First-principles data

r²SCAN+rVV10 gives a Si atom (in C4H11O2Si; bonded to 2 O and C, and to O of the surface) of the adsorbed product of the step O-Si(nPr)(OMe)2* + H2O → O-Si(nPr)(OH)(OMe)* + MeOH (earlier: Si(nPr)(OMe)3 binds at O-H and loses OMe as MeOH) on amorphous SiO₂ with a surface OH density of 4.1 nm⁻² (coverage 0.69 per nm²) (remark: one small patch, and a learned potential made the glass; the surface is metastable, as it has a lower form; the product may have lower forms) a length of the shortest silicon–oxygen bond of 1.62 angstrom, a longest Si–O bond of 1.65 angstrom, a r(Si-C) of 1.84 angstrom, a Si–O bond length to the surface of 1.65 angstrom and a height h above the top non-H atom of the adsorbate-free slab of 0.8 angstrom. DFT-HSE06 gives a Niᵢ center in monoclinic HfO₂ (charge +3, spin 1/2, about C1 symmetry, nucleus: O with 4 Hf at 2.15 to 2.27 Å, 2.62 Å from the atom with the most spin) a ¹⁷O Fermi contact term of -15.8 MHz, a uniaxial hyperfine constant b of the oxygen-17 nucleus (A∥ = a + 2b) of -8.83 MHz, an e²qQ/h for ¹⁷O of -1.88 MHz, an asymmetry of the EFG tensor of 0.85, a Voronoi spin population of the atom of 0.048 electrons and a l = 0 projected spin population in the atom's PAW sphere of 0.002 electrons. RPBE-D3//r²SCAN+rVV10 gives WF₆ on GaN(0001) where each top Ga atom carries either OH (three in four) or H₂O (one in four) (coverage 0.95 per nm², intact) (remark: not checked against measurements; the slab has an unscreened polarization field; the surface is metastable, as it has a lower form; a bond of the surface opens) an adsorption energy (negative if bound) of -0.88 eV. r²SCAN+rVV10 predicts that the reaction BH2* → BH* + H* (decomposition of an adsorbed fragment; the group's H moves to a surface Si atom that is three or more bonds from its site, and its B atom bonds to a surface Si atom that is two bonds from its site) at the two atoms of one dimer (Si-BH2 and Si-H) on otherwise clean Si(001)-2×1, strained by −3.0% in its plane (2.22 nm² cell) (remark: the surface rearranged as it relaxed) has a R(H-Si) in the transition-state geometry, new bond of 1.65 angstrom, a R(B-Si) in the transition-state geometry, new bond of 3.56 angstrom, a transition-state interatomic distance of the B–H bond broken in the reaction of 1.91 angstrom and a lower bound on ν‡ (imaginary mode, absolute value) of 724 cm⁻¹. r²SCAN-D4/SMD//B3LYP-D4 predicts that the aqueous reaction Si(NH2)3(N(CH3)(SiH3)) + HF → SiH3(NHCH3) + SiF(NH2)3 (undissociated molecules at 1 mol/L in pure water, no explicit solvent) (remark: checked against only a few measurements; the continuum hydrates HF too weakly) has a Gibbs free energy of reaction at 25 °C of -99.5 kJ/mol. HSE06 on r²SCAN geometries gives an O atom (bonded to 3 In and 1 Zn; 2.62 Å from the defect) at an O vacancy holding two H (charge +2; as one H on metal and a hydroxyl; the missing O was bonded to 3 In and 1 Ga; nearest metals Ga at 1.8 Å, In at 2.3 Å, In at 2.3 Å, In at 2.3 Å and In at 3.5 Å) in amorphous indium gallium zinc oxide with an atomic ratio of In:Ga:Zn = 5:1:3 (remark: such values missed their lab check; a learned potential made the glass) a C_Q(¹⁷O) of -3.31 MHz. scalar-relativistic r²SCAN gives an isolated pair of neutral Fe and Pb atoms (lowest electronic state found, positive if the Pb end is positive) a permanent dipole moment (PDM) at R = 2.4 Å of -0.99 D. detailed balance with unit sticking on rev-vdW-DF2 gives Si(CH₃)₃(N(CH₃)₂)/Mo(110) (remark: this method missed its lab check on binding energies) a common logarithm of the desorption rate coefficient k_des in s⁻¹ at 200 °C of 6.9, a common logarithm of the desorption rate coefficient k_des in s⁻¹ at 300 °C of 8.9 and a common logarithm of the desorption rate coefficient k_des in s⁻¹ at 400 °C of 10.2. PBEsol on HSE06 geometries gives a P_{Si} center in sinoite (Si₂N₂O) (charge -2, spin 1/2, about C1 symmetry, nucleus: N with 2 Si at 1.72 Å and 1 P at 1.76 Å, 1.76 Å from the atom with the most spin) (remark: this charge is never the stable one) a ¹⁴N isotropic hyperfine coupling constant of -0.79 MHz, a nitrogen-14 anisotropic hyperfine parameter (A∥ − a)/2 of 2.63 MHz, an e²Qq/h (¹⁴N) of -2.49 MHz and a Voronoi spin population of the atom of 0.062 electrons. PBEsol ΔSCF on r²SCAN+rVV10 geometries predicts that a Cl atom (in Cl2Si; bonded to Si) of reacted Si2Cl6 (split into Cl2Si (on Ir and O), Cl3OSi (with O from the slab, on Ir) and Cl (on Ir)) on Ir(111) with a quarter monolayer of O adsorbed at fcc hollows in a (2×2) pattern (coverage 0.98 per nm²) (remark: its lab check passed, but had no case like this; other products may be lower) has an EB(Cl 2p3/2) (EF = 0, calibrated to one experimental line) of 198.77 eV. HSE06+rVV10 on r²SCAN+rVV10 geometries gives Pt adatom on a free-standing 1T-PtS₂ monolayer with a nearest-neighbour S divacancy across the layer, one vacancy in the top and one in the bottom face (where it lands, in a periodic sheet of 46 atoms) a HOMO energy relative to the vacuum level on the atom's side of -6.19 eV and a LUMO energy relative to the vacuum level on the atom's side of -4.80 eV. transition-state theory on r²SCAN+rVV10 predicts that the reaction Ru(tmm)(CO)3 → Ru(tmm)(CO)2* + CO (Ru(tmm)(CO)3 = tricarbonyl(trimethylenemethane)ruthenium) at a full inhibitor layer of hexafluoroacetylacetone (enol) (bound by Hhfac + NH2* → C5HO2F6* + NH3; 1.7 per nm²), less one molecule per cell, on amorphous Si3N4 with 4.3 NH2 and 4.3 NH per nm² (1.16 nm² cell, gas at 10 Pa) (remark: not checked against measurements; its edge-sharing tetrahedra may be unusually reactive; one patch of a glass that a learned potential made; the slab has a lower form; with estimated vibrations) has an Ea,des of the gaseous product at 250 °C (Arrhenius) of 0.16 eV, a base-10 logarithm of the Arrhenius A factor for release of the gaseous product from the surface, in s⁻¹, at 250 °C of 14.2 and a log10 of the desorption rate constant of the gaseous product in s⁻¹ at 250 °C of 12.7.